According to SG4, Ag2AsSe3 (No. 44) has a density of states within about 0.2 eV of the Fermi level of 0.471 states/eV per atom.
At the WC level, NiPdRu2Ge4 (No. 6) shows a computed band gap of 0.00 eV.
At the HSE06 hybrid DFT level, the (100) surface of Ga2AlSb3 (Cmc21) (19.4 Å film) shows a surface energy of 0.46 J/m².
According to HSEsol, Mo2C (No. 162) has a density of states within about 0.4 eV of the Fermi level of 0.500 states/eV per atom.
According to PET-OMat-S (machine-learned potential), MgZn2Se3 (I-4m2) has an elastic constant C44 of 30.06 GPa, a Poisson's ratio (Hill average) of 0.307, a longitudinal speed of sound in a polycrystal of 4.327 km/s, a transverse speed of sound in a polycrystal of 2.283 km/s and an elastic Debye temperature of 260.9 K.
According to r2SCAN meta-GGA, the neutral point defect Pd_Mo in Pd4Mo (No. 166) (35-atom cell) has a mean outward shift of the defect site's first shell of neighbours of 0.019 Å and a largest shift of a host atom of 0.071 Å.
According to DFT (PBEsol), V2Ga3Si (Fdd2) has a density of states within about 0.4 eV of the Fermi level of 0.714 states/eV per atom.
At the DFT (PBEsol) level, the FeNb2Ta3(010) surface (No. 65) (13.5 Å film) shows a surface energy of 2.64 J/m².
According to HSE06 hybrid DFT, Pb7Se5Te2 (C2/m) has a computed widest gap near the Fermi level of 0.685 eV and a computed gap between filled and empty levels of 0.685 eV.
At the SevenNet-0 (machine-learned potential) level, Pt2VTa (No. 12) shows a bulk modulus of 240 GPa.
At the PET-OMat-S (machine-learned potential) level, InPtCuCe2 (No. 26) shows a volume of 23.0 Å³ per atom.
According to r2SCAN+SOC, HfTi2CN2 (No. 164) has a density of states within about 0.4 eV of the Fermi level of 0.329 states/eV per atom.
At the r2SCAN meta-GGA level, the Co6Hf2B(111) surface (No. 225) (17.2 Å film) shows a mean distance to the nearest neighbour of 2.102 Å, a distance between the film's outermost nuclei of 15.26 Å and a shortest distance between two atoms of 1.941 Å.
According to r2SCAN+D3(BJ), the neutral point defect Vac_S (next to 3 In and 1 Sn) in AuIn3Sn2S8 (No. 160) (28-atom cell, from the pure elements) has a formation energy of 1.73 eV.
At the HISS level, Ca2BiF (P21/c) shows a computed band gap of 1.75 eV.
According to SCAN+rVV10, As substituting for Se in KGaSe2 (C2/c) (1 in 16) has a net spin moment of the cell of 1 μB and a largest spin moment on one atom of 0.353 μB.